First-principles data

We ran binary-encounter-Bethe (BEB) theory on G0W0 levels//ωB97X-D3(BJ) on gaseous SnMe3(NEt2) (name: (diethylamido)trimethyltin) (remark: not checked against measurements) and found that its total electron impact ionisation cross-section at 50 eV is 27.6 Å², its total electron impact ionisation cross-section at 70 eV is 28.8 Å², its total electron impact ionisation cross-section at 100 eV is 27.6 Å², its total electron impact ionisation cross-section at 200 eV is 21.4 Å², its total electron impact ionisation cross-section at 500 eV is 12.3 Å² and its total electron impact ionisation cross-section at 1000 eV is 7.41 Å². We ran binary-encounter-Bethe (BEB) theory on G0W0 levels//ωB97X-D3(BJ) on gaseous Pd(allyl)2 (name: bis(allyl)palladium) (remark: not checked against measurements) and found that its total electron impact ionisation cross-section at 50 eV is 22.9 Å², its total electron impact ionisation cross-section at 70 eV is 23.9 Å², its total electron impact ionisation cross-section at 100 eV is 23.2 Å², its total electron impact ionisation cross-section at 200 eV is 18.4 Å², its total electron impact ionisation cross-section at 500 eV is 10.9 Å² and its total electron impact ionisation cross-section at 1000 eV is 6.60 Å². We ran binary-encounter-Bethe (BEB) theory on G0W0 levels//ωB97X-D3(BJ) on gaseous Si(vinyl) (name: vinylsilicon) (remark: not checked against measurements) and found that its total electron impact ionisation cross-section at 50 eV is 9.46 Å², its total electron impact ionisation cross-section at 70 eV is 9.48 Å², its total electron impact ionisation cross-section at 100 eV is 8.82 Å², its total electron impact ionisation cross-section at 200 eV is 6.59 Å², its total electron impact ionisation cross-section at 500 eV is 3.69 Å² and its total electron impact ionisation cross-section at 1000 eV is 2.20 Å². We ran binary-encounter-Bethe (BEB) theory on G0W0 levels//ωB97X-D3(BJ) on gaseous GaMe(OH2) (name: aqua(methyl)gallium) (remark: not checked against measurements) and found that its total electron impact ionisation cross-section at 50 eV is 9.55 Å², its total electron impact ionisation cross-section at 70 eV is 9.96 Å², its total electron impact ionisation cross-section at 100 eV is 9.65 Å², its total electron impact ionisation cross-section at 200 eV is 7.81 Å², its total electron impact ionisation cross-section at 500 eV is 4.82 Å² and its total electron impact ionisation cross-section at 1000 eV is 3.03 Å². We ran binary-encounter-Bethe (BEB) theory on G0W0 levels//ωB97X-D3(BJ) on gaseous YBr (name: yttrium monobromide) (remark: not checked against measurements) and found that its total electron impact ionisation cross-section at 50 eV is 11.1 Å², its total electron impact ionisation cross-section at 70 eV is 10.6 Å², its total electron impact ionisation cross-section at 100 eV is 9.63 Å², its total electron impact ionisation cross-section at 200 eV is 6.96 Å², its total electron impact ionisation cross-section at 500 eV is 3.83 Å² and its total electron impact ionisation cross-section at 1000 eV is 2.26 Å². We ran binary-encounter-Bethe (BEB) theory on Hartree-Fock orbitals with an ωB97M-V threshold on gaseous CrCp (name: (cyclopentadienyl)chromium) (remark: not checked against measurements) and found that its total electron impact ionisation cross-section at 50 eV is 15.1 Å², its total electron impact ionisation cross-section at 70 eV is 15.9 Å², its total electron impact ionisation cross-section at 100 eV is 15.5 Å², its total electron impact ionisation cross-section at 200 eV is 12.4 Å², its total electron impact ionisation cross-section at 500 eV is 7.46 Å² and its total electron impact ionisation cross-section at 1000 eV is 4.57 Å². When gaseous Ru(CO)2(PF3) (name: dicarbonyl(trifluorophosphine)ruthenium) is calculated with binary-encounter-Bethe (BEB) theory on G0W0 levels//ωB97X-D3(BJ) (remark: not checked against measurements), the total electron impact ionisation cross-section at 50 eV is 16.4 Å², the total electron impact ionisation cross-section at 70 eV is 18.1 Å², the total electron impact ionisation cross-section at 100 eV is 18.5 Å², the total electron impact ionisation cross-section at 200 eV is 15.9 Å², the total electron impact ionisation cross-section at 500 eV is 9.96 Å² and the total electron impact ionisation cross-section at 1000 eV is 6.21 Å². When gaseous Cr(PF3) (name: (trifluorophosphine)chromium) is calculated with binary-encounter-Bethe (BEB) theory on G0W0 levels//ωB97X-D3(BJ) (remark: not checked against measurements), the total electron impact ionisation cross-section at 50 eV is 10.2 Å², the total electron impact ionisation cross-section at 70 eV is 11.1 Å², the total electron impact ionisation cross-section at 100 eV is 11.3 Å², the total electron impact ionisation cross-section at 200 eV is 9.80 Å², the total electron impact ionisation cross-section at 500 eV is 6.31 Å² and the total electron impact ionisation cross-section at 1000 eV is 3.98 Å². When gaseous V(OiPr)2 (name: diisopropoxovanadium) is calculated with binary-encounter-Bethe (BEB) theory on G0W0 levels//ωB97X-D3(BJ) (remark: not checked against measurements), the total electron impact ionisation cross-section at 50 eV is 24.0 Å², the total electron impact ionisation cross-section at 70 eV is 25.7 Å², the total electron impact ionisation cross-section at 100 eV is 25.3 Å², the total electron impact ionisation cross-section at 200 eV is 20.5 Å², the total electron impact ionisation cross-section at 500 eV is 12.3 Å² and the total electron impact ionisation cross-section at 1000 eV is 7.50 Å². We ran binary-encounter-Bethe (BEB) theory on G0W0 levels//ωB97X-D3(BJ) on gaseous IrCp(PH3) (name: (cyclopentadienyl)(phosphine)iridium) (remark: not checked against measurements) and found that its total electron impact ionisation cross-section at 50 eV is 25.9 Å², its total electron impact ionisation cross-section at 70 eV is 26.5 Å², its total electron impact ionisation cross-section at 100 eV is 25.2 Å², its total electron impact ionisation cross-section at 200 eV is 19.5 Å², its total electron impact ionisation cross-section at 500 eV is 11.2 Å² and its total electron impact ionisation cross-section at 1000 eV is 6.73 Å². We ran binary-encounter-Bethe (BEB) theory on G0W0 levels//ωB97X-D3(BJ) on gaseous InCl2(NMe3) (name: dichloro(trimethylamine)indium) (remark: not checked against measurements) and found that its total electron impact ionisation cross-section at 50 eV is 21.5 Å², its total electron impact ionisation cross-section at 70 eV is 22.6 Å², its total electron impact ionisation cross-section at 100 eV is 21.9 Å², its total electron impact ionisation cross-section at 200 eV is 17.4 Å², its total electron impact ionisation cross-section at 500 eV is 10.3 Å² and its total electron impact ionisation cross-section at 1000 eV is 6.26 Å². We ran binary-encounter-Bethe (BEB) theory on G0W0 levels//ωB97X-D3(BJ) on gaseous BH(NH3) (name: amminehydridoboron) (remark: not checked against measurements; a ground state's spin is unsure) and found that its total electron impact ionisation cross-section at 50 eV is 7.03 Å², its total electron impact ionisation cross-section at 70 eV is 7.02 Å², its total electron impact ionisation cross-section at 100 eV is 6.54 Å², its total electron impact ionisation cross-section at 200 eV is 4.91 Å², its total electron impact ionisation cross-section at 500 eV is 2.78 Å² and its total electron impact ionisation cross-section at 1000 eV is 1.67 Å². When gaseous Mn(MeCp)(CO)3 (name: tricarbonyl(methylcyclopentadienyl)manganese) is calculated with binary-encounter-Bethe (BEB) theory on G0W0 levels//ωB97X-D3(BJ) (remark: not checked against measurements), the total electron impact ionisation cross-section at 50 eV is 24.7 Å², the total electron impact ionisation cross-section at 70 eV is 27.0 Å², the total electron impact ionisation cross-section at 100 eV is 27.1 Å², the total electron impact ionisation cross-section at 200 eV is 22.7 Å², the total electron impact ionisation cross-section at 500 eV is 13.9 Å² and the total electron impact ionisation cross-section at 1000 eV is 8.60 Å². When gaseous TaI (name: tantalum monoiodide) is calculated with binary-encounter-Bethe (BEB) theory on G0W0 levels//ωB97X-D3(BJ) (remark: not checked against measurements; a ground state's spin is unsure), the total electron impact ionisation cross-section at 50 eV is 13.3 Å², the total electron impact ionisation cross-section at 70 eV is 12.8 Å², the total electron impact ionisation cross-section at 100 eV is 11.6 Å², the total electron impact ionisation cross-section at 200 eV is 8.45 Å², the total electron impact ionisation cross-section at 500 eV is 4.66 Å² and the total electron impact ionisation cross-section at 1000 eV is 2.75 Å². We ran binary-encounter-Bethe (BEB) theory on G0W0 levels//ωB97X-D3(BJ) on gaseous Ir(hfac)(cod) (name: (1,5-cyclooctadiene)(hexafluoroacetylacetonato)iridium) (remark: not checked against measurements) and found that its total electron impact ionisation cross-section at 50 eV is 42.3 Å², its total electron impact ionisation cross-section at 70 eV is 46.1 Å², its total electron impact ionisation cross-section at 100 eV is 46.2 Å², its total electron impact ionisation cross-section at 200 eV is 38.5 Å², its total electron impact ionisation cross-section at 500 eV is 23.6 Å² and its total electron impact ionisation cross-section at 1000 eV is 14.6 Å². When gaseous InMe(vinyl) (name: methyl(vinyl)indium) is calculated with binary-encounter-Bethe (BEB) theory on G0W0 levels//ωB97X-D3(BJ) (remark: not checked against measurements), the total electron impact ionisation cross-section at 50 eV is 13.1 Å², the total electron impact ionisation cross-section at 70 eV is 13.6 Å², the total electron impact ionisation cross-section at 100 eV is 13.1 Å², the total electron impact ionisation cross-section at 200 eV is 10.4 Å², the total electron impact ionisation cross-section at 500 eV is 6.19 Å² and the total electron impact ionisation cross-section at 1000 eV is 3.79 Å². We ran binary-encounter-Bethe (BEB) theory on G0W0 levels//ωB97X-D3(BJ) on gaseous TeMe(OSiMe3) (name: methyl(trimethylsiloxo)tellurium) (remark: not checked against measurements) and found that its total electron impact ionisation cross-section at 50 eV is 22.6 Å², its total electron impact ionisation cross-section at 70 eV is 23.4 Å², its total electron impact ionisation cross-section at 100 eV is 22.3 Å², its total electron impact ionisation cross-section at 200 eV is 17.2 Å², its total electron impact ionisation cross-section at 500 eV is 9.84 Å² and its total electron impact ionisation cross-section at 1000 eV is 5.91 Å². When gaseous Al(NH2)2 (name: diamidoaluminium) is calculated with binary-encounter-Bethe (BEB) theory on G0W0 levels//ωB97X-D3(BJ) (remark: not checked against measurements), the total electron impact ionisation cross-section at 50 eV is 8.87 Å², the total electron impact ionisation cross-section at 70 eV is 9.12 Å², the total electron impact ionisation cross-section at 100 eV is 8.69 Å², the total electron impact ionisation cross-section at 200 eV is 6.72 Å², the total electron impact ionisation cross-section at 500 eV is 3.88 Å² and the total electron impact ionisation cross-section at 1000 eV is 2.33 Å². When gaseous SiMe2(nBu) (name: butyldimethylsilicon) is calculated with binary-encounter-Bethe (BEB) theory on G0W0 levels//ωB97X-D3(BJ) (remark: not checked against measurements), the total electron impact ionisation cross-section at 50 eV is 21.6 Å², the total electron impact ionisation cross-section at 70 eV is 22.4 Å², the total electron impact ionisation cross-section at 100 eV is 21.4 Å², the total electron impact ionisation cross-section at 200 eV is 16.5 Å², the total electron impact ionisation cross-section at 500 eV is 9.43 Å² and the total electron impact ionisation cross-section at 1000 eV is 5.66 Å². When gaseous TiCp(NMe2) (name: (cyclopentadienyl)(dimethylamido)titanium) is calculated with binary-encounter-Bethe (BEB) theory on G0W0 levels//ωB97X-D3(BJ) (remark: not checked against measurements), the total electron impact ionisation cross-section at 50 eV is 25.0 Å², the total electron impact ionisation cross-section at 70 eV is 26.1 Å², the total electron impact ionisation cross-section at 100 eV is 25.3 Å², the total electron impact ionisation cross-section at 200 eV is 19.9 Å², the total electron impact ionisation cross-section at 500 eV is 11.7 Å² and the total electron impact ionisation cross-section at 1000 eV is 7.08 Å². We ran binary-encounter-Bethe (BEB) theory on G0W0 levels//ωB97X-D3(BJ) on gaseous SnH2(vinyl) (name: dihydrido(vinyl)tin) (remark: not checked against measurements) and found that its total electron impact ionisation cross-section at 50 eV is 10.5 Å², its total electron impact ionisation cross-section at 70 eV is 10.5 Å², its total electron impact ionisation cross-section at 100 eV is 9.82 Å², its total electron impact ionisation cross-section at 200 eV is 7.33 Å², its total electron impact ionisation cross-section at 500 eV is 4.10 Å² and its total electron impact ionisation cross-section at 1000 eV is 2.44 Å². We ran binary-encounter-Bethe (BEB) theory on G0W0 levels//ωB97X-D3(BJ) on gaseous HfBr(NMe2)2 (name: bromobis(dimethylamido)hafnium) (remark: not checked against measurements) and found that its total electron impact ionisation cross-section at 50 eV is 26.1 Å², its total electron impact ionisation cross-section at 70 eV is 27.0 Å², its total electron impact ionisation cross-section at 100 eV is 25.8 Å², its total electron impact ionisation cross-section at 200 eV is 20.0 Å², its total electron impact ionisation cross-section at 500 eV is 11.6 Å² and its total electron impact ionisation cross-section at 1000 eV is 6.97 Å². When gaseous Ir(Me-amd)2 (name: bis(N,N'-dimethylacetamidinato)iridium) is calculated with binary-encounter-Bethe (BEB) theory on G0W0 levels//ωB97X-D3(BJ) (remark: not checked against measurements), the total electron impact ionisation cross-section at 50 eV is 41.8 Å², the total electron impact ionisation cross-section at 70 eV is 43.4 Å², the total electron impact ionisation cross-section at 100 eV is 41.8 Å², the total electron impact ionisation cross-section at 200 eV is 32.9 Å², the total electron impact ionisation cross-section at 500 eV is 19.2 Å² and the total electron impact ionisation cross-section at 1000 eV is 11.6 Å². We ran binary-encounter-Bethe (BEB) theory on Hartree-Fock orbitals with an ωB97M-V threshold on gaseous CoH(cod) (name: (1,5-cyclooctadiene)hydridocobalt) (remark: not checked against measurements; a ground state's spin is unsure) and found that its total electron impact ionisation cross-section at 50 eV is 20.3 Å², its total electron impact ionisation cross-section at 70 eV is 21.8 Å², its total electron impact ionisation cross-section at 100 eV is 21.6 Å², its total electron impact ionisation cross-section at 200 eV is 17.7 Å², its total electron impact ionisation cross-section at 500 eV is 10.8 Å² and its total electron impact ionisation cross-section at 1000 eV is 6.65 Å². We ran binary-encounter-Bethe (BEB) theory on G0W0 levels//ωB97X-D3(BJ) on gaseous GaMe2(PH3) (name: dimethyl(phosphine)gallium) (remark: not checked against measurements) and found that its total electron impact ionisation cross-section at 50 eV is 15.5 Å², its total electron impact ionisation cross-section at 70 eV is 15.8 Å², its total electron impact ionisation cross-section at 100 eV is 15.0 Å², its total electron impact ionisation cross-section at 200 eV is 11.7 Å², its total electron impact ionisation cross-section at 500 eV is 6.88 Å² and its total electron impact ionisation cross-section at 1000 eV is 4.23 Å². We ran binary-encounter-Bethe (BEB) theory on G0W0 levels//ωB97X-D3(BJ) on gaseous TiCl(NH3) (name: amminechlorotitanium) (remark: not checked against measurements; a ground state's spin is unsure) and found that its total electron impact ionisation cross-section at 50 eV is 12.8 Å², its total electron impact ionisation cross-section at 70 eV is 13.0 Å², its total electron impact ionisation cross-section at 100 eV is 12.4 Å², its total electron impact ionisation cross-section at 200 eV is 9.65 Å², its total electron impact ionisation cross-section at 500 eV is 5.63 Å² and its total electron impact ionisation cross-section at 1000 eV is 3.40 Å². We ran binary-encounter-Bethe (BEB) theory on G0W0 levels//ωB97X-D3(BJ) on gaseous GaMe(NH2) (name: amido(methyl)gallium) (remark: not checked against measurements) and found that its total electron impact ionisation cross-section at 50 eV is 9.16 Å², its total electron impact ionisation cross-section at 70 eV is 9.61 Å², its total electron impact ionisation cross-section at 100 eV is 9.34 Å², its total electron impact ionisation cross-section at 200 eV is 7.58 Å², its total electron impact ionisation cross-section at 500 eV is 4.68 Å² and its total electron impact ionisation cross-section at 1000 eV is 2.94 Å². When gaseous Co2(CO)8 (name: dicobalt octacarbonyl) is calculated with binary-encounter-Bethe (BEB) theory on G0W0 levels//ωB97X-D3(BJ) (remark: not checked against measurements), the total electron impact ionisation cross-section at 50 eV is 26.6 Å², the total electron impact ionisation cross-section at 70 eV is 30.2 Å², the total electron impact ionisation cross-section at 100 eV is 31.4 Å², the total electron impact ionisation cross-section at 200 eV is 28.0 Å², the total electron impact ionisation cross-section at 500 eV is 18.3 Å² and the total electron impact ionisation cross-section at 1000 eV is 11.6 Å².